DFT results

formation of adsorbed EtCp and SiH3 from adsorbed cyclo[C(CH2CH3)(SiH3)CHCHCHCH] on silicon-terminated IrSi(011) (axis convention b < a < c)
functional: rev-vdW-DF2
remark: a much lower path may exist; it probably has a faster way to split; further bonds break past the saddle
length of the breaking C-Si bond in the transition state: 1.95 angstrom
absolute value of the transition-state imaginary frequency, frozen slab: 132 cm⁻¹
Bader charge on the adsorbate in the transition state (net): -0.06 e
ZPVE correction to the forward barrier height: -0.01 eV

surface reaction SiH(CH3)2_ads → SiHCH3_ads + CH3_ads over W(110)
functional: rev-vdW-DF2
length of the breaking C-Si bond in the transition state: 2.37 angstrom
absolute value of the transition-state imaginary frequency, frozen slab: 279 cm⁻¹
Bader charge on the adsorbate in the transition state (net): -0.50 e
ZPVE correction to the forward barrier height: -0.04 eV

the reaction SiClCH2CHCH2* → CH2CHCH2* + SiCl* on Co/Si-terminated CoSi(100)
functional: rev-vdW-DF2
length of the breaking C-Si bond in the transition state: 2.44 angstrom
absolute value of the transition-state imaginary frequency, frozen slab: 224 cm⁻¹
Bader charge on the adsorbate in the transition state (net): -0.40 e
ZPVE correction to the forward barrier height: -0.05 eV

splitting of SiI2CH2CHCH2* into CH2CHCH2* and SiI2* on the CoSi2(111) surface with silicon as the outermost layer
functional: rev-vdW-DF2
length of the breaking C-Si bond in the transition state: 2.70 angstrom
absolute value of the transition-state imaginary frequency, frozen slab: 140 cm⁻¹
Bader charge on the adsorbate in the transition state (net): -0.44 e
ZPVE correction to the forward barrier height: -0.01 eV